Q: What does r2SCAN+SOC give for Cr$_{2}$O$_{7}$Y$_{2}$ [C2/m]?
A: The orbital moment of Cr with magnetisation in the [0.46 0.01 1] direction is -0.030 μ_B and the orbital moment of Cr with magnetisation in the [0.05 1 −0.08] direction is -0.030 μ_B.